TiPdGe (P6̄2m)
functional: LAK
density of electronic states g(E) within roughly 0.4 eV on either side of the Fermi level: 0.551 states/eV per atom

NbCoGe (Pnma)
functional: HSE03
density of electronic states g(E) within roughly 0.4 eV on either side of the Fermi level: 0.338 states/eV per atom

MgCe₂Si₂ (P4/mbm), Ca_Mg center, sublattice concentration 1/6
functional: GGA-PBEsol
density of electronic states g(E) within roughly 0.4 eV on either side of the Fermi level: 3.370 states/eV per atom
net spin magnetisation per cell: 6.766 Bohr magnetons
largest single-site spin moment (m_max): 0.509 Bohr magnetons

Co₄Pd₈NiPt₃ (R3m)
functional: SOGGA11
density of electronic states g(E) within roughly 0.4 eV on either side of the Fermi level: 1.240 states/eV per atom
spin polarization near the Fermi level: -38.66 %
largest single-site spin moment (m_max): 1.961 Bohr magnetons

Sc₄FeRh₃ (I4/mmm), neutral v_Rh center (site 1 of 2), 32 atoms per supercell
functional: r²SCAN
density of electronic states g(E) within roughly 0.4 eV on either side of the Fermi level: 0.486 states/eV per atom

RhCu2Al3 (P4/mmm), Si substituting for Al (next to 6 Al, 4 Cu and 4 Rh), 1 in 12
functional: r²SCAN
density of electronic states g(E) within roughly 0.4 eV on either side of the Fermi level: 0.319 states/eV per atom

vanadium aluminium carbide MAX phase, Br_C center, sublattice concentration 1/8
functional: GGA-PBEsol
density of electronic states g(E) within roughly 0.4 eV on either side of the Fermi level: 0.638 states/eV per atom

iron digermanide (I4/mcm), Os_Fe center, sublattice concentration 1/8
functional: MGGAC
density of electronic states g(E) within roughly 0.4 eV on either side of the Fermi level: 0.367 states/eV per atom
spin polarization near the Fermi level: -8.55 %
net spin magnetisation per cell: 11.75 Bohr magnetons
largest single-site spin moment (m_max): 2.072 Bohr magnetons

UGa3 (Pm-3m), neutral U vacancy, 32-atom cell
functional: r²SCAN
density of electronic states g(E) within roughly 0.4 eV on either side of the Fermi level: 0.475 states/eV per atom
spin polarization near the Fermi level: -3.34 %
net spin magnetisation per cell: 2.262 Bohr magnetons
largest single-site spin moment (m_max): 2.394 Bohr magnetons

Sn₃PtS₅Te₃ (Cm)
functional: HSE06+D3(BJ)
density of electronic states g(E) within roughly 0.4 eV on either side of the Fermi level: 0.105 states/eV per atom

Au₃Ag₂Sn₂ (C2/m), Cd_Ag center, sublattice concentration 1/8
functional: r²SCAN
density of electronic states g(E) within roughly 0.4 eV on either side of the Fermi level: 0.312 states/eV per atom

LaPt₄Ag (F4̄3m)
functional: r²SCAN
density of electronic states g(E) within roughly 0.4 eV on either side of the Fermi level: 0.559 states/eV per atom

CaYNi2As2 (P-3m1), Na substituting for Ca, 1 in 4
functional: GGA-PBEsol
density of electronic states g(E) within roughly 0.4 eV on either side of the Fermi level: 0.606 states/eV per atom

C15 NbCr₂ (Fd3̄m), Cu_Nb center, sublattice concentration 1/8
functional: vdW-DF-cx
density of electronic states g(E) within roughly 0.4 eV on either side of the Fermi level: 0.949 states/eV per atom

BaLaAl₂O₆ (Fm3̄m), Sc_La center, sublattice concentration 1/4
functional: TM
density of electronic states g(E) within roughly 0.4 eV on either side of the Fermi level: 0.627 states/eV per atom

Ga₃Al₅N₇As (Cm), neutral Liᵢ center, 32 atoms per supercell
functional: GGA-PBEsol
density of electronic states g(E) within roughly 0.4 eV on either side of the Fermi level: 0.105 states/eV per atom